Simulation summary

Calculations on Fe2AsSe3 [Pm, No. 6] with r2SCAN yield an average volume per atom of 16.5 Å³/atom.